First-principles data

amorphous oxide of In and Ga in the atomic ratio 1:1, O atom (bonded to 1 In and 2 Ga at 1.88 to 2.14 Å), non-defective cell, melt-quench realization 2 / DFT (r2SCAN) (remark: such values missed their lab check; a learned potential made the glass) / quadrupole coupling C_Q of ¹⁷O 4.65 MHz / field-gradient asymmetry η 0.42
amorphous multicomponent oxide with In, Ga and Zn cations in a mole ratio of 3:1:1, O atom (bonded to 2 In and 1 Ga; to 3 In and 1 Ga without the defect; 2.33 Å from the defect) at an O vacancy (charge 0; the missing O was bonded to 2 In and 1 Ga; nearest metals Ga at 1.6 Å, In at 1.9 Å, In at 2.6 Å, In at 3.5 Å and In at 3.7 Å) / LAK on r2SCAN geometries (remark: such values missed their lab check; a learned potential made the glass; it may ionize in a larger cell) / quadrupole coupling C_Q of ¹⁷O 3.63 MHz
amorphous Ga-Zn oxide (Ga:Zn = 1:1), O atom (bonded to 3 Ga at 1.86 to 1.93 Å), defect-free, quenched sample 2 / DFT (r2SCAN) (remark: such values missed their lab check; a learned potential made the glass) / quadrupole coupling C_Q of ¹⁷O 5.27 MHz / field-gradient asymmetry η 0.18
amorphous InGaZnO4 quenched at 3 K/ps, O atom (bonded to 1 Ga and 2 Zn at 1.83 to 2.02 Å), non-defective cell, melt-quench realization 7 / HSE06 on r2SCAN geometries (remark: such values missed their lab check; a learned potential made the glass) / quadrupole coupling C_Q of ¹⁷O 3.80 MHz
amorphous oxide of In and Zn in the atomic ratio 2:1, O atom (bonded to 4 In; 3.16 Å from the defect) at an O vacancy (charge +2; the missing O was bonded to 4 In; nearest metals In at 2.0 Å, In at 2.1 Å, In at 2.3 Å, In at 2.6 Å and In at 3.4 Å) / HSE06 on r2SCAN geometries (remark: such values missed their lab check; a learned potential made the glass) / quadrupole coupling C_Q of ¹⁷O -2.21 MHz
amorphous multicomponent oxide with In, Ga and Zn cations in a mole ratio of 3:1:2, O atom (bonded to 2 In and 2 Zn; 2.84 Å from the defect) at an O vacancy holding one H (charge +1; as H on metal; the missing O was bonded to 3 In and 1 Zn; nearest metals Zn at 1.7 Å, In at 2.2 Å, In at 2.5 Å, In at 2.6 Å and In at 3.4 Å) / HSE06 on r2SCAN geometries (remark: such values missed their lab check; a learned potential made the glass; includes a lasting rearrangement of the glass; the sign means little, as η is near 1) / quadrupole coupling C_Q of ¹⁷O 1.49 MHz
amorphous In-Ga-Zn oxide (In:Ga:Zn = 1:3:6), O atom (bonded to 1 In, 1 Ga and 2 Zn; 3.04 Å from the defect) at interstitial H (charge +1; as a hydroxyl; nearest metals Zn at 2.5 Å, Zn at 2.7 Å, In at 2.7 Å, Zn at 2.7 Å and Ga at 2.8 Å) / DFT (r2SCAN) (remark: such values missed their lab check; a learned potential made the glass; includes a lasting rearrangement of the glass; the sign means little, as η is near 1) / quadrupole coupling C_Q of ¹⁷O 2.61 MHz / field-gradient asymmetry η 0.98
amorphous In-Ga-Zn oxide (In:Ga:Zn = 1:4:1), O atom (bonded to 3 Ga; 3.14 Å from the defect) at an O vacancy (charge +2; the missing O was bonded to 1 In and 2 Ga; nearest metals Ga at 1.7 Å, Ga at 2.1 Å, In at 2.8 Å, Zn at 3.0 Å and Ga at 3.4 Å) / HSE06 on r2SCAN geometries (remark: such values missed their lab check; a learned potential made the glass) / quadrupole coupling C_Q of ¹⁷O 4.00 MHz
amorphous multicomponent oxide with In, Ga and Zn cations in a mole ratio of 2:3:1, O atom (bonded to 2 In and 1 Ga; 3.10 Å from the defect) at interstitial H (charge -1; as a hydroxyl; nearest metals Ga at 2.5 Å, Ga at 2.7 Å, In at 2.8 Å, In at 3.0 Å and Ga at 3.2 Å) / LAK on r2SCAN geometries (remark: such values missed their lab check; a learned potential made the glass; it may ionize in a larger cell; metals trap two of the electrons, and in HSE06 such forms are almost never as stable as charge +1) / quadrupole coupling C_Q of ¹⁷O 4.18 MHz
amorphous oxide of In and Zn in the atomic ratio 1:1, O atom (bonded to 1 In and 3 Zn; 2.56 Å from the defect) at interstitial H (charge +1; as a hydroxyl; nearest metals Zn at 2.4 Å, In at 2.5 Å, Zn at 2.6 Å, In at 2.7 Å and Zn at 2.7 Å) / LAK on r2SCAN geometries (remark: such values missed their lab check; a learned potential made the glass; includes a lasting rearrangement of the glass) / quadrupole coupling C_Q of ¹⁷O -2.54 MHz
amorphous In-Ga-Zn oxide (In:Ga:Zn = 2:2:1), O atom (bonded to 1 In, 2 Ga and 1 Zn; 2.34 Å from the defect) at interstitial H (charge -1; as H on metal; nearest metals Ga at 1.7 Å, Zn at 1.8 Å, Zn at 2.7 Å, Ga at 3.0 Å and Ga at 3.1 Å) / LAK on r2SCAN geometries (remark: such values missed their lab check; a learned potential made the glass; usually not the lowest form at this charge) / quadrupole coupling C_Q of ¹⁷O -1.94 MHz
amorphous multicomponent oxide with In, Ga and Zn cations in a mole ratio of 1:2:1, O atom (bonded to 1 In and 2 Ga; 3.31 Å from the defect) at an O vacancy holding one H (charge +1; as H on metal; the missing O was bonded to 1 In, 1 Ga and 1 Zn; nearest metals Ga at 1.7 Å, Zn at 1.9 Å, In at 2.9 Å, Zn at 3.5 Å and Ga at 3.5 Å) / HSE06 on r2SCAN geometries (remark: such values missed their lab check; a learned potential made the glass; includes a lasting rearrangement of the glass) / quadrupole coupling C_Q of ¹⁷O 5.59 MHz
amorphous oxide of Ga and Zn in the atomic ratio 1:5, O atom (bonded to 1 Ga and 3 Zn; to 1 Ga and 2 Zn without the defect; 3.92 Å from the defect) at an O vacancy holding two H (charge +2; as one H on metal and a hydroxyl; the missing O was bonded to 4 Zn; nearest metals Zn at 2.1 Å, Zn at 2.2 Å, Zn at 2.3 Å, Zn at 2.8 Å and Zn at 3.7 Å) / LAK on r2SCAN geometries (remark: such values missed their lab check; a learned potential made the glass; the sign means little, as η is near 1) / quadrupole coupling C_Q of ¹⁷O -1.72 MHz
amorphous multicomponent oxide with In, Ga and Zn cations in a mole ratio of 2:1:3, O atom (bonded to 3 In; to 3 In and 1 Zn without the defect; 2.50 Å from the defect) at interstitial H (charge +1; as a hydroxyl; nearest metals Zn at 2.4 Å, Zn at 2.4 Å, In at 2.7 Å, In at 2.8 Å and In at 2.8 Å) / DFT (r2SCAN) (remark: such values missed their lab check; a learned potential made the glass) / quadrupole coupling C_Q of ¹⁷O 2.68 MHz / field-gradient asymmetry η 0.16
amorphous In-Ga-Zn oxide (In:Ga:Zn = 4:2:3), O atom (bonded to 2 In and 2 Zn at 2.06 to 2.20 Å), defect-free, quenched sample 3 / DFT (r2SCAN) (remark: such values missed their lab check; a learned potential made the glass) / quadrupole coupling C_Q of ¹⁷O 2.25 MHz / field-gradient asymmetry η 0.80
amorphous multicomponent oxide with In, Ga and Zn cations in a mole ratio of 1:1:4, O atom (bonded to 2 In and 2 Zn; 2.75 Å from the defect) at an O vacancy (charge +2; the missing O was bonded to 1 In and 3 Zn; nearest metals Zn at 2.0 Å, Zn at 2.3 Å, In at 2.4 Å, Zn at 2.6 Å and Zn at 3.3 Å) / DFT (r2SCAN) (remark: such values missed their lab check; a learned potential made the glass; the sign means little, as η is near 1) / quadrupole coupling C_Q of ¹⁷O 2.45 MHz / field-gradient asymmetry η 0.91
amorphous In2O3, O atom (of a hydroxyl; neighbours In at 2.10 Å (which has 4 O), In at 2.13 Å (5 O); H at 0.983 Å; 0.98 Å from the defect) at interstitial H (charge +1; as a hydroxyl; nearest metals In at 2.7 Å, In at 2.8 Å, In at 3.1 Å, In at 3.2 Å and In at 3.2 Å) / LAK on r2SCAN geometries (remark: such values missed their lab check; a learned potential made the glass; includes a lasting rearrangement of the glass; the sign means little, as η is near 1) / quadrupole coupling C_Q of ¹⁷O 6.32 MHz / field-gradient asymmetry η 0.98
amorphous oxide of In and Zn in the atomic ratio 1:2, O atom (bonded to 1 In and 3 Zn; 2.84 Å from the defect) at an O vacancy (charge 0; the missing O was bonded to 1 In and 3 Zn; nearest metals In at 1.9 Å, Zn at 2.0 Å, Zn at 2.5 Å, Zn at 2.6 Å and Zn at 3.3 Å) / LAK on r2SCAN geometries (remark: such values missed their lab check; a learned potential made the glass; the structure isn't a minimum in HSE06; includes a lasting rearrangement of the glass) / quadrupole coupling C_Q of ¹⁷O 1.19 MHz
amorphous multicomponent oxide with In, Ga and Zn cations in a mole ratio of 1:1:2, O atom (bonded to 2 In and 2 Zn at 1.94 to 2.24 Å), non-defective cell, melt-quench realization 5 / DFT (r2SCAN) (remark: such values missed their lab check; a learned potential made the glass) / quadrupole coupling C_Q of ¹⁷O 3.02 MHz / field-gradient asymmetry η 0.10
amorphous oxide of In and Zn in the atomic ratio 1:3, O atom (bonded to 1 In and 3 Zn; to 1 In and 4 Zn without the defect; 3.90 Å from the defect) at interstitial H (charge -1; as H on metal; nearest metals Zn at 1.6 Å, Zn at 1.9 Å, In at 2.7 Å, Zn at 2.9 Å and Zn at 2.9 Å) / HSE06 on r2SCAN geometries (remark: such values missed their lab check; a learned potential made the glass; usually not the lowest form at this charge; includes a lasting rearrangement of the glass) / quadrupole coupling C_Q of ¹⁷O 2.87 MHz
amorphous oxide of Ga and Zn in the atomic ratio 5:1, O atom (bonded to 3 Ga at 1.86 to 1.94 Å), non-defective cell, melt-quench realization 2 / HSE06 on r2SCAN geometries (remark: such values missed their lab check; a learned potential made the glass) / quadrupole coupling C_Q of ¹⁷O 6.47 MHz
amorphous multicomponent oxide with In, Ga and Zn cations in a mole ratio of 5:1:6, O atom (bonded to 2 In and 2 Zn at 1.88 to 2.22 Å), non-defective cell, melt-quench realization 4 / LAK on r2SCAN geometries (remark: such values missed their lab check; a learned potential made the glass) / quadrupole coupling C_Q of ¹⁷O -1.91 MHz
amorphous multicomponent oxide with In, Ga and Zn cations in a mole ratio of 2:1:1, O atom (bonded to 2 In and 2 Zn; 3.28 Å from the defect) at an O vacancy (charge +2; the missing O was bonded to 4 In; nearest metals In at 2.1 Å, In at 2.5 Å, In at 2.6 Å, In at 2.7 Å and Zn at 3.6 Å) / LAK on r2SCAN geometries (remark: such values missed their lab check; a learned potential made the glass) / quadrupole coupling C_Q of ¹⁷O 2.18 MHz
amorphous multicomponent oxide with In, Ga and Zn cations in a mole ratio of 10:1:1, O atom (bonded to 3 In and 1 Zn at 2.11 to 2.18 Å), non-defective cell, melt-quench realization 1 / HSE06 on r2SCAN geometries (remark: such values missed their lab check; a learned potential made the glass) / quadrupole coupling C_Q of ¹⁷O 1.85 MHz
amorphous In-Ga-Zn oxide (In:Ga:Zn = 5:1:3), O atom (bonded to 2 In and 2 Zn; 2.79 Å from the defect) at an O vacancy holding one H (charge +1; as H on metal; the missing O was bonded to 3 In and 1 Zn; nearest metals In at 1.9 Å, In at 2.5 Å, In at 2.5 Å, Zn at 2.6 Å and In at 3.3 Å) / HSE06 on r2SCAN geometries (remark: such values missed their lab check; a learned potential made the glass; includes a lasting rearrangement of the glass; the sign means little, as η is near 1) / quadrupole coupling C_Q of ¹⁷O 1.85 MHz
amorphous oxide of In and Zn in the atomic ratio 1:5, O atom (neighbours In at 2.10 Å (which has 5 O), Zn at 2.12 Å (4 O), In at 2.15 Å (6 O), In at 2.18 Å (5 O); 2.73 Å from the defect) at interstitial H (charge -1; as H on metal; nearest metals Zn at 1.7 Å, Zn at 1.9 Å, In at 2.5 Å, Zn at 2.6 Å and Zn at 2.7 Å) / HSE06 on r2SCAN geometries (remark: such values missed their lab check; a learned potential made the glass; usually not the lowest form at this charge) / quadrupole coupling C_Q of ¹⁷O 2.05 MHz / field-gradient asymmetry η 0.08